Ti4MnCo in P4/mmm; r²SCAN with spin–orbit coupling; MAE density: 0.044 MJ/m³; MCA energy: 0.013 meV per magnetic atom; anisotropy field: 0.22 T; hardness parameter κ: 0.47; upper bound on (BH)_max: 50 kJ/m³
Sr2YNi9 in R-3m; r²SCAN with spin–orbit coupling; MAE density: 0.10 MJ/m³; MCA energy: 0.015 meV per magnetic atom
Eu2(CN2)Cl2 in C2/m; r²SCAN with spin–orbit coupling; MAE density: 0.23 MJ/m³; MCA energy: 0.10 meV per magnetic atom
Mn5Ir in Cmmm; r²SCAN with spin–orbit coupling; MAE density: 5.58 MJ/m³; MCA energy: 0.59 meV per magnetic atom; anisotropy field: 34 T; hardness parameter κ: 6.35; upper bound on (BH)_max: 35 kJ/m³
LaCoPN in P4/nmm; r²SCAN with spin–orbit coupling; MAE density: -0.29 MJ/m³; MCA energy: -0.11 meV per magnetic atom
Ni4CuAl in P-1; r²SCAN with spin–orbit coupling; MAE density: 0.12 MJ/m³; MCA energy: 0.016 meV per magnetic atom; anisotropy field: 1.4 T; hardness parameter κ: 1.85; upper bound on (BH)_max: 9 kJ/m³
Co5Al in C2/m; r²SCAN with spin–orbit coupling; MAE density: 0.33 MJ/m³; MCA energy: 0.028 meV per magnetic atom; anisotropy field: 0.54 T; hardness parameter κ: 0.42; upper bound on (BH)_max: 422 kJ/m³
TiCoZn2 in P2_1/m; r²SCAN with spin–orbit coupling; MAE density: 0.19 MJ/m³; MCA energy: 0.062 meV per magnetic atom
Mn3Ru in Immm; r²SCAN with spin–orbit coupling; MAE density: 0.43 MJ/m³; MCA energy: 0.050 meV per magnetic atom
iron(III) oxyfluoride in P2_1/c; r²SCAN with spin–orbit coupling; MAE density: 0.53 MJ/m³; MCA energy: 0.11 meV per magnetic atom
Hf3Fe8Ge in R3m; r²SCAN with spin–orbit coupling; MAE density: -0.35 MJ/m³; MCA energy: -0.046 meV per magnetic atom
YCo in Pm-3m; r²SCAN with spin–orbit coupling; MAE density: -0.29 MJ/m³; MCA energy: -0.072 meV per magnetic atom
MnPtTiO6 in P-31c; r²SCAN with spin–orbit coupling; MAE density: 0.18 MJ/m³; MCA energy: 0.10 meV per magnetic atom
Ti4Mn3Au in P4/mmm; r²SCAN with spin–orbit coupling; MAE density: 0.19 MJ/m³; MCA energy: 0.045 meV per magnetic atom
VPd4Al in P4/mmm; r²SCAN with spin–orbit coupling; MAE density: 0.28 MJ/m³; MCA energy: 0.15 meV per magnetic atom
FeRh4Zn2Si in P4/mmm; r²SCAN with spin–orbit coupling; MAE density: -0.089 MJ/m³; MCA energy: -0.058 meV per magnetic atom
Ba2NiCoN2 in Pmmm; r²SCAN with spin–orbit coupling; MAE density: 0.23 MJ/m³; MCA energy: 0.16 meV per magnetic atom
CaMnNiGe2 in I-4m2; r²SCAN with spin–orbit coupling; MAE density: 0.033 MJ/m³; MCA energy: 0.018 meV per magnetic atom
Sr2CoRhIn4 in Amm2; r²SCAN with spin–orbit coupling; MAE density: 0.064 MJ/m³; MCA energy: 0.078 meV per magnetic atom
LaFe5Al7 in Imm2; r²SCAN with spin–orbit coupling; MAE density: 0.20 MJ/m³; MCA energy: 0.050 meV per magnetic atom; anisotropy field: 0.77 T; hardness parameter κ: 0.76; upper bound on (BH)_max: 90 kJ/m³
Ti6FeCo in I4/mmm; r²SCAN with spin–orbit coupling; MAE density: -0.10 MJ/m³; MCA energy: -0.038 meV per magnetic atom
CoPd6Pt in C2/m; r²SCAN with spin–orbit coupling; MAE density: 1.38 MJ/m³; MCA energy: 1.0 meV per magnetic atom; anisotropy field: 7.6 T; hardness parameter κ: 2.88; upper bound on (BH)_max: 41 kJ/m³
Mn3Ni7Ge2 in I4/mmm; r²SCAN with spin–orbit coupling; MAE density: -0.70 MJ/m³; MCA energy: -0.062 meV per magnetic atom
Rh5CuZn4 in P4/mmm; r²SCAN with spin–orbit coupling; MAE density: 0.88 MJ/m³; MCA energy: 0.36 meV per magnetic atom